Calculated properties

According to r²SCAN+rVV10, MgEuBaAs2 in Cmc21 has a Eu local moment of 6.81 Bohr magnetons.

According to DFT (r2SCAN), Pt7Rh4Ni in P-3m1 has a Ni local moment of 1.10 Bohr magnetons.